First-principles data

We ran rev-vdW-DF2 on solid Mn(C11H25NPTe)2 (C11H25NPTe has SMILES CC(C)[N-]P(=[Te])(C(C)(C)C)C(C)(C)C) (molecular crystal, space group P21/c, 4 formula units per primitive cell) (remark: the crystal's bond lengths may be wrong, to judge by measurements) and found that its average Mn-Te bond distance is 2.810 Å, its average Mn-N bond distance is 2.038 Å, its average Mn-P bond distance is 2.947 Å, its nearest H–H distance between neighbouring molecules is 2.12 Å, its shortest intermolecular Te···H distance is 3.04 Å and its shortest intermolecular C···H distance is 2.83 Å.